Simulation summary

Q: What does transition-state theory on HSE06-D3(BJ)//r2SCAN+rVV10 give for the reaction O-Ni(C5H5)* + N2H4 → O-Ni(NHNH2)* + CpH (co-reactant's ligand exchange; following O-H* + NiCp2 → O-Ni(C5H5)* + CpH; the grafted Ni is bonded to one O of the surface) on α-cristobalite SiO2(101) surface with a single-silanol density of 4.9 nm⁻² (surface cell area 1.63 nm²) (remark: r2SCAN+rVV10 missed its lab check on barriers; the products lie above the transition state)?
A: The common logarithm of the barrier-crossing frequency per free site, in s⁻¹, from the gas at 1 Torr and 200 °C is -4.7, the common logarithm of the barrier-crossing frequency per free site, in s⁻¹, from the gas at 1 Torr and 300 °C is -3.8, the common logarithm of the barrier-crossing frequency per free site, in s⁻¹, from the gas at 1 Torr and 400 °C is -3.1, the log₁₀ of the first-order rate constant for reaction from the adsorbed state, in s⁻¹, at 100 °C is -8.5, the log₁₀ of the first-order rate constant for reaction from the adsorbed state, in s⁻¹, at 200 °C is -4.1 and the log₁₀ of the first-order rate constant for reaction from the adsorbed state, in s⁻¹, at 300 °C is -1.2.